Simulation summary

Formula & Symmetry & System & Method & Result \\
\hline
LaAlF$_6$ & Fm-3m & -2% uniaxial strain along [110] & EV93 & theoretical energy gap 6.34 eV \\
Gd$_3$Se$_2$F$_4$ & I4/mmm & - & PBEsol & atomic volume 17.1 Å3/atom \\